Computed values

InGaZnO4 (amorphous, low density, 5.24 g/cm³), Zn atom (bonded to 4 O; 2.44 Å from the defect) at an O vacancy (charge +2; the missing O was bonded to 1 In, 1 Ga and 1 Zn; nearest metals Ga at 2.1 Å, In at 2.4 Å, Zn at 2.4 Å, Zn at 2.8 Å and In at 3.2 Å) by LAK on r2SCAN geometries (remark: such values missed their lab check; a learned potential made the glass) → ⁶⁷Zn C_Q 38.1 MHz